Computed values

[VASP (PBEsol, Makov-Payne)] threefold-coordinated O adjacent to Nb and Mg in HfO2 at Δμ(O) = −4.5 eV (remark: Fermi level 2 eV below the conduction edge): formation energy E_f = 3.04 eV